Relaxed structures from a DFT study of As on Al's site at the As core of the 90° Shockley partial in AlAs (F-43m)

They can include metastable forms and reference structures, such as a clean host or a free molecule. Learned potentials proposed many of the starting structures, and made any amorphous part.

The defect in the dipole's cell (Al287As289, charge +2), relaxed in r2SCAN:
576
Lattice="19.6482 -19.728 0.0167 22.0094 19.728 -0.0284 0 0 16.0645" pbc="T T T"
As 10.984 -10.299 0.01
As 20.344 -6.992 0.001
As 27.235 -6.986 0.001
Al 22.663 -6.163 0.001
Al 29.543 -6.202 0.007
Al 8.623 -6.139 0.007
As 8.541 -3.67 0.011
As 22.781 -3.697 0.004
Al 3.829 -2.87 0.001
Al 25.103 -2.873 0.002
Al 1.122 0.416 0.002
As 28.157 2.841 0.033
As 21.178 2.872 -0.001
Al 16.674 3.748 -0.005
Al 23.505 3.72 0.005
As 30.629 6.06 0.018
As 16.741 6.186 -0.001
As 23.628 6.174 0
Al 32.979 6.933 -0.015
Al 19.045 6.997 -0.005
Al 25.96 6.983 0.002
As 19.068 9.447 -0.006
As 26.004 9.447 -0.008
Al 14.465 10.222 0.014
Al 21.37 10.28 -0.013
Al 28.333 10.266 -0.001
As 14.443 12.663 0.049
As 28.312 12.737 -0.017
As 3.465 -0.422 0.07
As 25.303 -0.384 0.078
Al 7.994 0.429 0.059
Al 30.641 3.561 0.064
Al 31.926 -3.027 0.181
Al 14.061 0.632 0.158
As 32.457 -0.615 0.64
Al 11.52 0.645 1.529
As 34.756 -0.618 1.709
As 12.255 -3.614 1.866
As 10.96 2.982 1.935
As 16.992 -16.849 1.996
Al 19.303 -16.018 2.008
As 19.181 -13.561 2.008
As 26.067 -13.518 1.991
Al 14.482 -12.777 2.007
Al 21.49 -12.738 2.011
As 14.478 -10.295 2.004
As 21.455 -10.279 2.008
As 28.339 -10.261 1.993
Al 16.815 -9.465 2.009
Al 30.654 -9.51 1.999
Al 9.827 -9.429 2.021
Al 23.76 -9.447 2.01
As 30.65 -7.079 1.998
As 16.858 -6.993 2.013
As 23.788 -6.99 2.009
As 9.842 -6.932 2.013
Al 19.196 -6.177 2.011
Al 26.098 -6.186 2.006
Al 12.191 -6.106 1.95
As 5.05 -3.676 2.015
As 19.321 -3.711 2.018
As 26.177 -3.722 2.01
Al 35.161 -3.044 1.98
Al 14.68 -2.864 1.975
Al 21.658 -2.873 2.016
Al 28.479 -2.946 1.97
As 15.18 -0.433 2.04
As 21.915 -0.414 2.032
As 28.75 -0.439 1.95
Al 4.67 0.426 2.049
Al 17.496 0.416 2.005
Al 39.361 0.43 1.957
As 4.235 2.867 1.995
As 17.747 2.865 2.003
As 24.636 2.899 2.031
Al 34.216 3.577 1.992
Al 20.059 3.707 2.011
Al 6.486 3.766 1.967
Al 13.234 3.823 1.997
As 27.127 6.149 2.011
As 34.148 6.07 1.987
As 13.294 6.246 2.001
As 20.172 6.161 2.005
Al 29.483 6.936 2.034
Al 8.706 7.032 1.956
Al 15.609 6.993 2.009
Al 22.482 7.003 2.008
As 15.62 9.43 2.017
As 29.514 9.425 2.006
As 22.524 9.462 1.998
Al 17.917 10.252 2.003
Al 24.844 10.286 1.998
As 17.882 12.702 1.995
As 24.822 12.751 1.987
Al 20.172 13.545 1.986
Al 27.143 13.584 1.992
As 20.061 16.002 1.966
Al 22.347 16.845 1.969
As 22.031 19.301 1.981
Al 32.945 -6.309 2.095
Al 7.371 -2.803 2.05
Al 24.219 0.473 2.079
As 31.767 2.778 2.129
Al 26.998 3.688 2.067
As 32.905 -3.875 2.215
As 7.066 -0.347 2.177
Al 31.06 0.421 2.361
As 11.814 -0.425 3.734
Al 35.762 0.409 3.832
Al 11.182 -2.815 3.929
As 38.143 -0.428 3.892
Al 27.64 0.446 3.945
As 20.457 -16.856 4.015
Al 22.753 -16.024 4.025
As 15.683 -13.575 4.01
As 22.636 -13.569 4.019
Al 18.01 -12.748 4.014
Al 24.928 -12.735 4.016
As 10.993 -10.291 4.024
As 17.984 -10.285 4.014
As 24.888 -10.286 4.015
Al 20.305 -9.463 4.016
Al 27.189 -9.485 4.007
Al 13.32 -9.428 4.006
As 20.345 -7 4.016
As 27.188 -7.046 4.014
As 13.342 -6.935 3.989
Al 29.502 -6.327 4
Al 22.66 -6.168 4.017
Al 15.699 -6.147 4.018
Al 8.688 -6.038 4.025
As 29.485 -3.901 3.972
As 36.301 -3.774 4.008
As 15.796 -3.67 4.025
As 22.778 -3.707 4.019
As 8.715 -3.515 4.032
Al 3.815 -2.877 4.015
Al 18.179 -2.875 4.024
Al 25.093 -2.881 4.021
As 3.496 -0.421 4.026
As 25.354 -0.42 4.031
Al 1.162 0.421 3.996
Al 14.084 0.424 4.042
As 35.464 2.85 3.98
As 14.325 2.878 3.974
As 21.173 2.876 4.027
As 7.559 3.011 4.002
Al 16.629 3.698 4.008
Al 23.5 3.733 4.041
Al 37.807 3.692 3.968
Al 9.838 3.821 3.975
As 16.725 6.147 4.013
As 23.633 6.189 4.021
As 9.854 6.254 3.96
Al 32.992 6.945 4.004
Al 12.151 7.036 4.003
Al 19.031 6.976 4.013
Al 25.969 7.004 4.02
As 19.062 9.428 4.006
As 12.153 9.465 4.006
As 26.022 9.473 4.006
Al 14.472 10.209 4.029
Al 21.364 10.27 4.007
Al 28.357 10.304 4.008
As 21.331 12.728 3.994
As 28.366 12.793 3.996
Al 16.735 13.498 4.006
Al 23.637 13.555 3.993
As 23.522 16.014 3.979
Al 18.9 16.847 3.959
As 18.499 -0.422 4.068
Al 20.84 0.428 4.06
As 28.196 2.85 4.055
Al 30.621 3.62 4.13
As 30.645 6.1 4.066
As 14.461 12.64 4.06
Al 31.709 -3.047 4.206
Al 8.044 0.617 4.279
As 31.168 -0.624 4.697
Al 10.366 0.641 5.38
As 28.878 -0.617 5.765
As 34.84 -0.485 5.867
Al 39.321 0.416 5.915
As 10.973 2.96 5.94
As 16.97 -16.859 6.006
Al 19.289 -16.03 6.02
As 19.172 -13.57 6.024
As 26.066 -13.517 6.04
Al 14.519 -12.737 6.019
Al 21.483 -12.747 6.027
As 14.497 -10.265 6.011
As 21.448 -10.287 6.026
As 28.34 -10.262 6.017
Al 16.831 -9.452 6.02
Al 23.753 -9.457 6.022
Al 30.649 -9.488 6.032
Al 9.832 -9.423 6.032
As 30.644 -7.051 6.031
As 16.871 -6.985 6.015
As 23.779 -7.003 6.026
As 9.845 -6.928 6.03
Al 19.207 -6.171 6.024
Al 26.088 -6.21 6.026
Al 12.192 -6.097 6.015
As 26.161 -3.757 6.028
As 5.025 -3.708 6.016
As 19.337 -3.709 6.022
As 12.251 -3.602 6.018
Al 28.472 -3.038 5.984
Al 21.675 -2.869 6.033
Al 35.141 -2.949 5.992
Al 7.335 -2.828 6.027
As 21.996 -0.417 6.04
As 4.228 2.872 6.027
As 17.727 2.862 6.026
As 24.659 2.892 6.037
Al 20.048 3.702 6.034
Al 27.016 3.712 6.042
Al 34.283 3.685 6.023
Al 6.487 3.766 6.034
Al 13.245 3.764 5.965
As 13.29 6.2 5.997
As 20.166 6.159 6.025
As 27.126 6.171 6.03
As 34.201 6.15 6.009
Al 8.71 7.027 5.982
Al 15.599 6.977 6.018
Al 22.48 6.999 6.03
As 15.62 9.414 6.031
As 22.521 9.456 6.018
As 29.512 9.456 6.023
Al 17.918 10.239 6.013
Al 24.841 10.275 6.016
As 17.892 12.686 6.002
As 24.812 12.737 6.003
Al 20.173 13.552 5.997
Al 27.132 13.561 6
As 20.061 16.014 5.971
Al 22.348 16.853 5.982
As 22.031 19.312 5.962
Al 32.952 -6.302 6.073
As 32.92 -3.863 6.13
Al 14.659 -2.843 6.059
As 6.81 -0.419 6.137
Al 4.519 0.416 6.078
Al 17.38 0.42 6.083
Al 24.32 0.446 6.056
As 31.946 2.824 6.135
Al 29.473 6.978 6.051
As 14.99 -0.384 6.155
Al 32.615 0.44 6.375
As 10.359 -0.396 7.699
Al 35.976 0.388 7.848
Al 10.868 -2.823 7.945
Al 27.939 0.422 7.931
Al 9.869 3.8 7.945
As 20.443 -16.858 8.032
Al 22.737 -16.022 8.042
As 15.688 -13.567 8.03
As 22.636 -13.561 8.037
Al 18.013 -12.741 8.035
Al 24.92 -12.693 8.033
As 10.995 -10.279 8.043
As 17.985 -10.276 8.033
As 24.901 -10.246 8.032
Al 20.308 -9.455 8.035
Al 13.331 -9.447 8.024
Al 27.208 -9.442 8.026
As 13.374 -6.97 8.004
As 20.348 -6.99 8.035
As 27.234 -6.99 8.035
Al 15.724 -6.168 8.029
Al 22.668 -6.16 8.037
Al 29.546 -6.211 8.04
Al 8.624 -6.135 8.041
As 36.303 -3.802 7.976
As 8.541 -3.667 8.044
As 15.855 -3.704 8.027
As 22.801 -3.695 8.038
As 29.613 -3.746 8.024
Al 3.829 -2.87 8.034
Al 18.22 -2.883 8.038
Al 25.127 -2.863 8.04
As 18.573 -0.436 8.036
As 25.553 -0.414 7.983
As 38.285 -0.438 7.952
Al 1.121 0.415 8.036
Al 20.905 0.421 8.049
As 35.483 2.823 8.012
As 7.635 2.888 8.018
As 21.187 2.873 8.038
As 28.241 2.861 8.009
As 14.347 3.028 8.018
Al 23.52 3.716 8.048
Al 37.809 3.699 7.999
Al 16.67 3.752 8.033
As 30.654 6.114 8.049
As 9.853 6.232 7.986
As 16.739 6.189 8.033
As 23.634 6.173 8.038
Al 12.157 7.005 8.005
Al 19.043 7.001 8.032
Al 25.967 6.988 8.043
Al 32.995 6.96 8.02
As 12.156 9.437 8.012
As 19.067 9.45 8.028
As 26.006 9.451 8.029
Al 14.467 10.209 8.036
Al 21.369 10.284 8.024
Al 28.334 10.273 8.035
As 21.333 12.741 8.01
As 28.313 12.742 8.018
Al 16.735 13.479 8.001
Al 23.642 13.562 8.011
As 23.53 16.022 7.995
Al 18.906 16.827 7.98
As 3.465 -0.422 8.103
Al 7.995 0.43 8.092
Al 30.641 3.634 8.098
As 14.449 12.645 8.058
Al 31.938 -3.039 8.196
Al 14.057 0.634 8.198
As 32.508 -0.632 8.638
Al 11.515 0.647 9.565
As 34.782 -0.63 9.731
As 12.258 -3.61 9.899
As 16.987 -16.849 10.028
Al 19.299 -16.018 10.041
As 19.181 -13.56 10.042
As 26.066 -13.518 10.025
Al 14.486 -12.773 10.04
Al 21.49 -12.735 10.044
As 14.485 -10.29 10.037
As 21.46 -10.276 10.041
As 28.336 -10.259 10.031
Al 16.821 -9.46 10.043
Al 30.651 -9.51 10.034
Al 23.764 -9.44 10.043
As 30.648 -7.081 10.036
As 16.868 -6.987 10.047
As 23.801 -6.982 10.043
As 9.844 -6.926 10.047
Al 19.208 -6.169 10.046
Al 26.11 -6.165 10.042
Al 12.194 -6.101 9.984
As 5.048 -3.676 10.05
As 26.222 -3.703 10.045
Al 35.181 -3.058 9.999
Al 14.683 -2.86 10.009
Al 28.54 -2.917 10.036
As 28.875 -0.46 9.975
As 22.054 -0.412 10.045
Al 17.503 0.42 10.042
Al 24.428 0.425 10.035
Al 39.344 0.428 9.98
As 4.235 2.868 10.029
As 17.748 2.87 10.037
As 24.695 2.877 10.041
As 10.957 2.984 9.969
Al 34.205 3.58 10.021
Al 20.062 3.71 10.042
Al 6.485 3.766 10.001
Al 13.231 3.827 10.03
As 27.144 6.14 10.042
As 34.158 6.076 10.017
As 13.292 6.249 10.034
As 20.173 6.164 10.039
Al 8.704 7.034 9.991
Al 15.606 6.997 10.042
Al 22.486 7.002 10.042
As 15.616 9.434 10.049
As 29.518 9.435 10.042
As 22.525 9.462 10.033
Al 17.913 10.256 10.034
Al 24.845 10.284 10.036
As 17.877 12.707 10.025
As 24.821 12.749 10.023
Al 20.167 13.548 10.017
Al 27.142 13.585 10.028
As 20.054 16.005 9.996
Al 22.341 16.847 10
As 22.019 19.302 10.009
Al 9.832 -9.422 10.056
Al 32.956 -6.348 10.106
As 19.349 -3.703 10.053
Al 21.695 -2.862 10.05
Al 7.369 -2.802 10.084
As 15.185 -0.43 10.075
Al 4.668 0.426 10.083
As 31.775 2.791 10.136
Al 27.067 3.669 10.051
Al 29.491 6.949 10.068
As 32.945 -3.93 10.193
As 7.065 -0.347 10.211
Al 31.151 0.402 10.354
As 11.812 -0.425 11.767
As 38.138 -0.428 11.925
Al 35.753 0.402 11.884
As 20.456 -16.855 12.047
As 15.683 -13.577 12.043
Al 18.01 -12.747 12.048
Al 24.929 -12.728 12.049
As 17.989 -10.283 12.047
As 24.893 -10.277 12.049
Al 20.311 -9.456 12.049
Al 27.19 -9.466 12.044
Al 13.322 -9.426 12.038
As 20.36 -6.993 12.049
As 13.346 -6.933 12.021
Al 29.511 -6.307 12.045
Al 15.703 -6.144 12.048
As 29.538 -3.891 12.023
As 36.298 -3.776 12.045
Al 3.81 -2.876 12.048
Al 18.191 -2.871 12.049
Al 11.181 -2.815 11.961
Al 1.154 0.421 12.026
As 35.455 2.844 12.011
As 14.324 2.881 12.005
As 21.191 2.872 12.046
As 7.559 3.012 12.036
Al 16.627 3.704 12.039
Al 23.526 3.712 12.039
Al 37.799 3.688 12.002
Al 9.837 3.821 12.009
As 16.722 6.153 12.046
As 23.644 6.172 12.044
As 9.853 6.254 11.993
Al 32.996 6.944 12.034
Al 12.15 7.038 12.037
Al 19.028 6.98 12.043
Al 25.981 6.984 12.047
As 19.058 9.433 12.039
As 12.152 9.467 12.041
As 26.026 9.458 12.041
Al 21.361 10.272 12.038
Al 28.357 10.301 12.043
As 21.326 12.731 12.026
As 28.365 12.791 12.03
Al 16.731 13.498 12.04
Al 23.633 13.557 12.026
As 23.516 16.015 12.011
Al 18.895 16.847 11.993
Al 22.752 -16.022 12.057
As 22.638 -13.565 12.052
As 10.996 -10.291 12.056
As 27.196 -7.025 12.054
Al 22.678 -6.154 12.052
Al 8.687 -6.038 12.059
As 15.805 -3.667 12.055
As 22.821 -3.694 12.054
As 8.714 -3.515 12.065
Al 25.146 -2.856 12.065
As 3.489 -0.42 12.057
As 18.541 -0.42 12.083
As 25.51 -0.409 12.078
Al 14.082 0.426 12.072
Al 20.901 0.42 12.051
Al 27.879 0.368 12.057
As 28.224 2.827 12.075
As 30.655 6.093 12.093
Al 14.471 10.211 12.066
As 14.457 12.64 12.098
Al 31.798 -3.094 12.178
Al 30.628 3.609 12.152
Al 8.043 0.617 12.313
As 31.469 -0.693 12.521
Al 10.367 0.641 13.414
As 29.343 -0.491 13.862
As 16.968 -16.858 14.04
As 14.495 -10.271 14.043
As 28.342 -10.258 14.049
As 16.872 -6.987 14.046
Al 12.191 -6.1 14.046
As 5.023 -3.709 14.047
As 19.34 -3.71 14.048
As 12.251 -3.604 14.048
Al 21.68 -2.872 14.05
Al 28.592 -2.865 14.003
Al 35.15 -2.948 14.041
As 34.892 -0.485 13.953
Al 24.333 0.446 14.041
Al 39.315 0.415 13.952
As 17.731 2.862 14.05
As 10.974 2.96 13.973
Al 20.054 3.699 14.05
Al 27.009 3.675 14.037
Al 13.246 3.765 13.997
As 34.195 6.134 14.041
As 13.29 6.201 14.029
Al 8.71 7.03 14.015
Al 22.482 6.992 14.049
As 22.521 9.451 14.044
Al 17.915 10.242 14.047
Al 24.84 10.271 14.043
As 17.886 12.69 14.039
As 24.811 12.733 14.032
Al 20.169 13.553 14.031
Al 27.13 13.56 14.032
As 20.054 16.015 14.008
Al 22.342 16.854 14.016
As 22.027 19.313 13.995
Al 19.288 -16.027 14.052
As 19.176 -13.566 14.057
As 26.066 -13.515 14.072
Al 14.513 -12.744 14.052
Al 21.487 -12.738 14.059
As 21.46 -10.275 14.059
Al 16.829 -9.454 14.052
Al 30.651 -9.485 14.068
Al 9.83 -9.431 14.063
Al 23.766 -9.433 14.054
As 30.65 -7.05 14.071
As 23.81 -6.971 14.061
As 9.844 -6.934 14.062
Al 32.956 -6.294 14.119
Al 19.208 -6.172 14.052
Al 26.121 -6.14 14.064
As 26.259 -3.669 14.076
Al 7.333 -2.829 14.059
Al 14.659 -2.843 14.085
As 22.009 -0.421 14.061
Al 4.516 0.417 14.109
Al 17.391 0.419 14.09
As 4.227 2.874 14.058
As 24.654 2.887 14.063
Al 34.269 3.666 14.057
Al 6.486 3.768 14.067
As 27.132 6.141 14.069
As 20.167 6.156 14.05
Al 15.598 6.982 14.054
Al 29.476 6.958 14.077
As 15.616 9.422 14.072
As 29.511 9.44 14.057
As 32.928 -3.86 14.181
As 6.807 -0.419 14.169
As 14.998 -0.384 14.177
As 31.938 2.776 14.158
Al 32.624 0.386 14.368
As 10.357 -0.398 15.731
As 27.742 0.346 15.919
Al 35.999 0.395 15.917
As 13.367 -6.98 16.035
As 36.299 -3.801 16.03
Al 10.867 -2.825 15.976
As 38.301 -0.438 16.004
As 35.486 2.825 16.049
As 7.636 2.888 16.049
As 14.351 3.026 16.047
Al 37.81 3.701 16.033
Al 9.87 3.8 15.977
As 9.855 6.232 16.016
Al 12.159 7.004 16.038
As 12.16 9.436 16.045
As 21.333 12.738 16.04
Al 16.734 13.482 16.043
Al 23.641 13.562 16.04
As 23.529 16.022 16.025
Al 18.904 16.826 16.024
As 20.444 -16.857 16.063
Al 22.737 -16.021 16.074
As 15.687 -13.566 16.063
As 22.638 -13.56 16.068
Al 18.013 -12.741 16.066
Al 24.92 -12.691 16.064
As 17.984 -10.276 16.064
As 24.902 -10.242 16.064
Al 13.322 -9.459 16.054
Al 20.307 -9.456 16.065
Al 27.208 -9.439 16.054
Al 15.717 -6.175 16.058
As 15.847 -3.709 16.055
As 29.611 -3.738 16.054
Al 18.21 -2.888 16.06
As 18.555 -0.439 16.053
Al 20.876 0.425 16.053
